DFT results

At the PBEsol on r²SCAN geometries level, Sc migration by the vacancy mechanism in ZrC (Fm-3m) (on Zr's site, paired with a vacancy of Zr) (remark: the same calculation in r2SCAN missed its lab check; a lower path may be missing) shows an Ea for diffusion at constant cv of 4.65 eV. According to optB86b-vdW on r²SCAN geometries, Na diffusing by the vacancy mechanism in niobium subnitride (P-31m, no. 162) (substituting for Nb, as a complex with a vacant Nb site) (remark: the same calculation in r2SCAN missed its lab check) has an Ea for diffusion at constant cv of 3.19 eV. According to PBEsol on r²SCAN geometries, Ir migration by the vacancy mechanism in MoSi2 (I4/mmm) (starting from Ir on Si's site and a vacancy of Si, whose lowest pair has Ir moved to Mo's site) (remark: the same calculation in r2SCAN missed its lab check; may not be converged with the cell's size; an upper bound) has an Ea for diffusion at constant cv of 0.10 eV. According to DFT (r2SCAN), Ge diffusing by the vacancy mechanism in rhodium aluminide (Pm-3m, no. 221) (substituting for Al, as a complex with a vacant Al site) (remark: this method missed its lab check; an upper bound) has an Ea for diffusion at constant cv of 1.90 eV. According to optB86b-vdW on r²SCAN geometries, Ir diffusing by the vacancy mechanism in Ti2CN (I41/amd, no. 141) (ordered alloy, substitutional on the Ti site, paired with a Ti vacancy) (remark: the same calculation in r2SCAN missed its lab check) has an Ea for diffusion at constant cv of 3.79 eV. At the RPBE on r²SCAN geometries level, Si migration by the vacancy mechanism in HfC (Fm-3m) (on C's site, paired with a vacancy of C) (remark: the same calculation in r2SCAN missed its lab check) shows an Ea for diffusion at constant cv of 2.68 eV. At the PBEsol on r²SCAN geometries level, Mg migration by the vacancy mechanism in V2N (P-31m) (on V's site, paired with a vacancy of V) (remark: the same calculation in r2SCAN missed its lab check) shows an Ea for diffusion at constant cv of 2.58 eV. According to optB86b-vdW on r²SCAN geometries, Ni diffusing by the vacancy mechanism in purple gold (Fm-3m, no. 225) (substituting for Al, as a complex with a vacant Al site) (remark: the same calculation in r2SCAN missed its lab check; an upper bound) has an Ea for diffusion at constant cv of 0.65 eV. At the RPBE on r²SCAN geometries level, Cr diffusing by the vacancy mechanism in titanium disilicide (Cmcm, no. 63) (Ti-site substitution plus Ti vacancy, a < c < b cell convention) (remark: the same calculation in r2SCAN missed its lab check; an upper bound) shows an Ea for diffusion at constant cv of 4.29 eV. At the RPBE on r²SCAN geometries level, Si diffusing by the vacancy mechanism in molybdenum hemicarbide (Pbcn, no. 60) (Mo-site substitution plus Mo vacancy, a < c < b cell convention) (remark: the same calculation in r2SCAN missed its lab check) shows an Ea for diffusion at constant cv of 2.11 eV. According to RPBE on r²SCAN geometries, Sb migration by the vacancy mechanism in IrAl (Pm-3m) (on Ir's site, paired with a vacancy of Ir) (remark: the same calculation in r2SCAN missed its lab check; may not be converged with the cell's size; an upper bound) has an Ea for diffusion at constant cv of 3.44 eV. According to DFT (r2SCAN), vanadium diffusing by the vacancy mechanism in ruthenium monoaluminide (Pm-3m, no. 221) (begun from V on an Ru site and an Ru vacancy, lowest pair configuration with V relocated to an Al site) (remark: this method missed its lab check; an upper bound) has an Ea for diffusion at constant cv of 1.47 eV. According to PBEsol on r²SCAN geometries, In migration by the vacancy mechanism in Ru2Al3 (I4/mmm) (on Ru's site, paired with a vacancy of Ru) (remark: the same calculation in r2SCAN missed its lab check; an upper bound) has an Ea for diffusion at constant cv of 3.01 eV. According to DFT (r2SCAN), Y migration by the vacancy mechanism in RuSi (Pm-3m) (on Si's site, paired with a vacancy of Si) (remark: this method missed its lab check) has an Ea for diffusion at constant cv of 2.65 eV. At the DFT (r2SCAN) level, Zr diffusing by the vacancy mechanism in hafnium diboride (P6/mmm, no. 191) (substituting for Hf, as a complex with a vacant Hf site) (remark: this method missed its lab check; may not be converged with the cell's size) shows an Ea for diffusion at constant cv of 6.65 eV. According to RPBE on r²SCAN geometries, La diffusing by the vacancy mechanism in tantalum heminitride (P-31m, no. 162) (substituting for Ta, as a complex with a vacant Ta site) (remark: the same calculation in r2SCAN missed its lab check) has an Ea for diffusion at constant cv of 3.19 eV. According to RPBE on r²SCAN geometries, Ca diffusing by the vacancy mechanism in RuTi (Pm-3m, no. 221) (begun from Ca on an Ru site and an Ru vacancy, lowest pair configuration with Ca relocated to an Ti site) (remark: the same calculation in r2SCAN missed its lab check; a structure wasn't relaxed in its final electronic state; may not be converged with the cell's size; an upper bound) has an Ea for diffusion at constant cv of 3.59 eV. At the PBEsol on r²SCAN geometries level, Sb diffusing by the vacancy mechanism in TiTaN2 (I41/amd, no. 141) (ordered alloy, substitutional on the N site, paired with a N vacancy) (remark: the same calculation in r2SCAN missed its lab check) shows an Ea for diffusion at constant cv of 1.60 eV.